First-principles data

Task: estimate the r2SCAN+rVV10 result for CF2 adsorbed on hydroxylated bixbyite Y2O3(111) with 3.1 × 10¹⁴ bridging OH per cm² (0.52 intact molecules per nm²) (remark: at best metastable, as a reacted form is lower in r2SCAN+rVV10).
Answer: deformation energy of the surface 0.83 eV, deformation energy of the adsorbate 1.06 eV, interaction energy of the deformed adsorbate and surface -4.37 eV, nonlocal dispersion term of the adsorption energy -0.20 eV, zero-point energy change on adsorption 0.06 eV and highest harmonic wavenumber of the adsorbate 1144 cm-1

Task: estimate the r2SCAN+rVV10 result for SiH3(NiPr2) precursor or reactant on an unpassivated β-Ga2O3(010) surface (0.73 intact molecules per nm²) (remark: partly dissociated, with a bond stretched by over 18%; the surface is metastable, as it has a lower form; at best metastable, as a reacted form is lower in r2SCAN+rVV10).
Answer: deformation energy of the surface 1.69 eV, deformation energy of the adsorbate 3.89 eV, interaction energy of the deformed adsorbate and surface -7.48 eV and nonlocal dispersion term of the adsorption energy -0.64 eV

Q: What does r2SCAN+rVV10 give for TaF5 adsorbed on fluorinated monoclinic HfO2(-111), with 18.3 F per nm² (coverage 0.76 per nm², intact) (remark: the surface is metastable, as it has a lower form; a bond of the surface opens)?
A: The deformation energy of the surface is 2.73 eV, the deformation energy of the adsorbate is 1.36 eV, the interaction energy of the deformed adsorbate and surface is -5.65 eV, the nonlocal dispersion term of the adsorption energy is -0.46 eV, the zero-point energy change on adsorption is 0.04 eV and the highest harmonic wavenumber of the adsorbate is 753 cm-1.

Q: What does r2SCAN+rVV10 give for ZrCl4 adsorbed on chlorinated rutile TiO2(110), with 2.6 terminal Cl and 2.6 bridging Cl per nm² (coverage 0.87 per nm², intact)?
A: The deformation energy of the surface is 0.56 eV, the deformation energy of the adsorbate is 0.84 eV, the interaction energy of the deformed adsorbate and surface is -2.50 eV, the nonlocal dispersion term of the adsorption energy is -0.52 eV, the zero-point energy change on adsorption is 0.02 eV and the highest harmonic wavenumber of the adsorbate is 412 cm-1.

Task: estimate the r2SCAN+rVV10 result for (2,4-dimethylpentadienyl)(ethylcyclopentadienyl)ruthenium adsorbed on β-Si3N4(0001) with 6.0 F and 6.0 NH per nm² (0.67 intact molecules per nm²).
Answer: deformation energy of the surface 0.01 eV, deformation energy of the adsorbate 0.05 eV, interaction energy of the deformed adsorbate and surface -0.72 eV and nonlocal dispersion term of the adsorption energy -0.54 eV

Q: What does r2SCAN+rVV10 give for tricarbonyl(2,3-dimethylbutadiene)ruthenium adsorbed on Si(100)-(2×1), with one Cl on each dimer atom (0.85 intact molecules per nm²)?
A: The deformation energy of the surface is 0.00 eV, the deformation energy of the adsorbate is 0.00 eV, the interaction energy of the deformed adsorbate and surface is -0.50 eV and the nonlocal dispersion term of the adsorption energy is -0.38 eV.

Q: What does r2SCAN+rVV10 give for Ta(NMe2)5 adsorbed on AlN(0001), with NH2 on three in four of the top Al atoms and NH3 on the rest (coverage 1.00 per nm², intact) (remark: the slab has an unscreened polarization field)?
A: The deformation energy of the surface is 0.00 eV, the deformation energy of the adsorbate is 0.06 eV, the interaction energy of the deformed adsorbate and surface is -0.82 eV and the nonlocal dispersion term of the adsorption energy is -0.68 eV.

Q: What does r2SCAN+rVV10 give for CoCp(CO)2 adsorbed on Ge(100)-(2×1), with one Cl on each dimer atom (0.78 intact molecules per nm²)?
A: The deformation energy of the surface is 0.01 eV, the deformation energy of the adsorbate is 0.00 eV, the interaction energy of the deformed adsorbate and surface is -0.48 eV and the nonlocal dispersion term of the adsorption energy is -0.30 eV.

Task: estimate the r2SCAN+rVV10 result for HfF4 on partially silylated alpha-cristobalite SiO2(101) with 2.4 OSiMe3 and 2.4 OH per nm² (0.61 intact molecules per nm²) (remark: distant slab atoms move, so it may depend on the cell's size; one of several forms of this termination).
Answer: deformation energy of the surface 0.27 eV, deformation energy of the adsorbate 0.33 eV, interaction energy of the deformed adsorbate and surface -1.84 eV, nonlocal dispersion term of the adsorption energy -0.40 eV, zero-point energy change on adsorption 0.03 eV and highest harmonic wavenumber of the adsorbate 678 cm-1

Q: What does r2SCAN+rVV10 give for W(CO)6 adsorbed on bare Cu(111) (coverage 1.14 per nm², intact) (remark: at best metastable, as a reacted form is lower in r2SCAN+rVV10)?
A: The deformation energy of the surface is 0.11 eV, the deformation energy of the adsorbate is 1.71 eV, the interaction energy of the deformed adsorbate and surface is -2.34 eV and the nonlocal dispersion term of the adsorption energy is -0.82 eV.

Task: estimate the r2SCAN+rVV10 result for NH3 adsorbed on fluorinated α-Al2O3(0001), with 5.1 terminal F and 5.1 bridging F per nm² (coverage 0.73 per nm², intact) (remark: a bond of the surface opens).
Answer: deformation energy of the surface 1.05 eV, deformation energy of the adsorbate 0.00 eV, interaction energy of the deformed adsorbate and surface -2.76 eV, nonlocal dispersion term of the adsorption energy -0.15 eV, zero-point energy change on adsorption 0.15 eV and highest harmonic wavenumber of the adsorbate 3512 cm-1

Task: estimate the r2SCAN+rVV10 result for acetylacetone (enol) adsorbed on bare wurtzite ZnO(10-10) (0.75 intact molecules per nm²) (remark: at best metastable, as a reacted form is lower in r2SCAN+rVV10).
Answer: deformation energy of the surface 1.09 eV, deformation energy of the adsorbate 2.45 eV, interaction energy of the deformed adsorbate and surface -5.19 eV and nonlocal dispersion term of the adsorption energy -0.51 eV

Q: What does r2SCAN+rVV10 give for Ti(NMe2)4 adsorbed on bare Co(0001) (0.68 intact molecules per nm²)?
A: The deformation energy of the surface is 0.66 eV, the deformation energy of the adsorbate is 1.41 eV, the interaction energy of the deformed adsorbate and surface is -4.52 eV and the nonlocal dispersion term of the adsorption energy is -1.28 eV.

Task: estimate the r2SCAN+rVV10 result for CO2 on clean Rh(111) (1.01 intact molecules per nm²).
Answer: deformation energy of the surface 0.11 eV, deformation energy of the adsorbate 1.90 eV, interaction energy of the deformed adsorbate and surface -2.34 eV, nonlocal dispersion term of the adsorption energy -0.24 eV, zero-point energy change on adsorption -0.01 eV and highest harmonic wavenumber of the adsorbate 1746 cm-1

Task: estimate the r2SCAN+rVV10 result for AlMeCl2 adsorbed on bare W(110) (coverage 0.88 per nm², intact) (remark: at best metastable, as a reacted form is lower in r2SCAN+rVV10).
Answer: deformation energy of the surface 0.17 eV, deformation energy of the adsorbate 1.53 eV, interaction energy of the deformed adsorbate and surface -4.35 eV and nonlocal dispersion term of the adsorption energy -0.51 eV

Task: estimate the r2SCAN+rVV10 result for MoF6 on clean Ir(111) (0.98 intact molecules per nm²) (remark: partly dissociated, with a bond stretched by over 18%).
Answer: deformation energy of the surface 0.25 eV, deformation energy of the adsorbate 5.49 eV, interaction energy of the deformed adsorbate and surface -6.73 eV and nonlocal dispersion term of the adsorption energy -0.60 eV

Q: What does r2SCAN+rVV10 give for atomic H adsorbed on the clean TiC(100) surface (coverage of 0.82 nm⁻²)?
A: The deformation energy of the surface is 0.12 eV, the interaction energy of the deformed adsorbate and surface is -2.97 eV, the nonlocal dispersion term of the adsorption energy is -0.03 eV, the zero-point energy change on adsorption is 0.18 eV and the highest harmonic wavenumber of the adsorbate is 2726 cm-1.

Task: estimate the r2SCAN+rVV10 result for OH adsorbed on amorphous InGaZnO4 with 6.9 OH per nm² (0.86 intact molecules per nm²) (remark: one small patch, and a learned potential made the glass; the surface is metastable, as it has a lower form).
Answer: deformation energy of the surface 2.67 eV, deformation energy of the adsorbate 0.00 eV, interaction energy of the deformed adsorbate and surface -4.26 eV, nonlocal dispersion term of the adsorption energy -0.23 eV, zero-point energy change on adsorption 0.16 eV and highest harmonic wavenumber of the adsorbate 3806 cm-1

Q: What does r2SCAN+rVV10 give for H2O on Si0.5Ge0.5(100) where every dimer has OH on its Si atom and H on its Ge atom, these alternating sides along the row (0.82 intact molecules per nm²) (remark: one random arrangement of the alloy)?
A: The deformation energy of the surface is 0.05 eV, the deformation energy of the adsorbate is 0.00 eV, the interaction energy of the deformed adsorbate and surface is -0.73 eV, the nonlocal dispersion term of the adsorption energy is -0.10 eV, the zero-point energy change on adsorption is 0.08 eV and the highest harmonic wavenumber of the adsorbate is 3761 cm-1.

Q: What does r2SCAN+rVV10 give for MoO2Cl2 on the 0.5 ML threefold-O (2×1) precovered Mo(110) surface (0.89 intact molecules per nm²) (remark: partly dissociated, with a bond stretched by over 18%)?
A: The deformation energy of the surface is 0.49 eV, the deformation energy of the adsorbate is 3.80 eV, the interaction energy of the deformed adsorbate and surface is -6.83 eV, the nonlocal dispersion term of the adsorption energy is -0.64 eV, the zero-point energy change on adsorption is 0.01 eV and the highest harmonic wavenumber of the adsorbate is 691 cm-1.

Task: estimate the r2SCAN+rVV10 result for AlMe2Cl adsorbed on bare tetragonal SrTiO3(001), SrO-ended (0.83 intact molecules per nm²) (remark: the real surface's reconstruction is left out).
Answer: deformation energy of the surface 0.52 eV, deformation energy of the adsorbate 0.81 eV, interaction energy of the deformed adsorbate and surface -5.00 eV and nonlocal dispersion term of the adsorption energy -0.36 eV

Q: What does r2SCAN+rVV10 give for Ta(NMe2)5 adsorbed on θ-TaN(0001), with a full layer of NH in the places of the next N (coverage 1.12 per nm², intact) (remark: an idealized termination)?
A: The deformation energy of the surface is 0.01 eV, the deformation energy of the adsorbate is 0.04 eV, the interaction energy of the deformed adsorbate and surface is -0.94 eV and the nonlocal dispersion term of the adsorption energy is -0.87 eV.

Q: What does r2SCAN+rVV10 give for N2 adsorbed on hydroxylated hexagonal La2O3(0001) with 10.0 OH per nm² (0.83 intact molecules per nm²) (remark: one of several forms of this termination; the surface is metastable, as it has a lower form)?
A: The deformation energy of the surface is 0.01 eV, the deformation energy of the adsorbate is 0.00 eV, the interaction energy of the deformed adsorbate and surface is -0.23 eV, the nonlocal dispersion term of the adsorption energy is -0.14 eV, the zero-point energy change on adsorption is 0.02 eV and the highest harmonic wavenumber of the adsorbate is 2412 cm-1.

Q: What does r2SCAN+rVV10 give for acetic acid adsorbed on Ru(0001), with a full layer of H in fcc hollows (0.99 intact molecules per nm²)?
A: The deformation energy of the surface is 0.00 eV, the deformation energy of the adsorbate is 0.00 eV, the interaction energy of the deformed adsorbate and surface is -0.38 eV and the nonlocal dispersion term of the adsorption energy is -0.26 eV.